First-principles data

## CdCsNaS4Sn [I-4]
PBEsol results
single-crystal elastic constant C13: 19.17 GPa
single-crystal elastic constant C33: 26.10 GPa
single-crystal elastic constant C44: 10.28 GPa
Poisson's ratio νH in the Hill approximation: 0.316
isotropic aggregate VP: 3.363 km/s
polycrystalline shear wave velocity: 1.745 km/s